First-principles data

Formula  Space group  Case  Theory  Remark  Calculated band gap [eV]
Li2MgNi3H9  P-3m1  -  WC  -  0.00
Al5Ni2Zr  I4/mmm  -  HSE  -  0.00
BeBaPH  P3m1  -  r²SCAN  -  1.74
Sr3Ga4  Immm  (100) surface, 10.7 Å film  WC  -  0.00
PoGa2Se4 (100)  I4/m  thickness t = 11.3 Å  HSE  -  1.83
Zn6Cu2Mn (010)  C2/m  thickness t = 3.8 Å  HSE12  not the ground state  0.00
Ni2RhRu  I-4m2  -  HSE12s  -  0.00
Ga6PdRu5 (001)  Immm  thickness t = 12.7 Å  r²SCAN  -  0.00
TiSiC2 (010)  Pmc2_1  thickness t = 11.9 Å  HSE  -  0.95
SnWNbS6  Cm  2D slab, 2-layer-thick film  HSE06+D3(BJ)  -  0.00
Au2BaGeTe4 (010)  I222  thickness t = 11.9 Å  r²SCAN  -  0.88
SrLi2AsH (100)  Cmcm  thickness t = 4.2 Å  HSE  -  2.09
YCa3 (001)  P4/nmm  thickness t = 21.5 Å  HISS  -  0.00
GeSb2Se4  R3m  -  HSE03  -  0.31
IrSrO4  C2/c  -  HSE  -  0.00
ScGaAl2O6  P-3m1  (10-10) surface, 8.2 Å film  HSE  -  4.07